Simulation summary

When Si on Pb's site in rock-salt PbSe (Fm-3m) is calculated with HSE06, the Si–Se nearest-neighbour bond length for charge +2 is 2.28 Å, the displacement of Si from the lattice site in charge state +2 is 0.83 Å, the Si–Se nearest-neighbour bond length for charge 0 is 2.49 Å and the displacement of Si from the lattice site in charge state 0 is 0.38 Å.